Task: estimate the the study of a defect (r²SCAN, along one configuration coordinate) result for vanadium-site palladium in barium vanadium oxide (BaV₈O₂₁) [P1̄, triclinic].
Answer: HR factor of the defect 87.8

Q: What does r2SCAN give for the Gd-Pd-Al compound Gd₂PdAl₃ [P2₁/m, monoclinic]?
A: The incompressibility is 85 GPa.

Q: What does r²SCAN+U give for magnesium nickel manganese oxide (Mg₂₄Ni₇MnO₃₂) [Pm3̄m, cubic]?
A: The mean atomic volume is 9.3 A^3/atom.

Task: estimate the r²SCAN+rVV10 result for orthorhombic MoRuP.
Answer: rigidity modulus 127 GPa and Young's modulus (Y) 332 GPa